Simulation summary

Q: What does r²SCAN give for interstitial O at the coincidence interface of tetragonal MoSi2(110) with Ti(0001) (most stable site, one solute atom per 0.71 nm², matched at 4:9 surface cells, rotated by 0.1°, Ti strained by 2.8% and 2.5%) (remark: an idealized interface, with no sites tried inside the Ti)?
A: The shortest O-Ti distance from the solute is 1.90 Å and the Voronoi volume of the O solute is 10.9 Å³.

Task: estimate the r²SCAN result for O at the Cu(001)/TiN(001) coincidence interface (minimum-energy site, areal solute density 1/0.83 nm⁻², commensurate 13:9 surface cells, θ = 33.7°, ε(TiN) = 1.5%, 1.5%) (remark: an idealized interface, with no sites tried inside the TiN).
Answer: shortest O-Ti distance from the solute 1.89 Å, shortest O-Cu distance from the solute 2.01 Å, Bader charge of the O solute -1.20 e and Voronoi volume of the O solute 9.1 Å³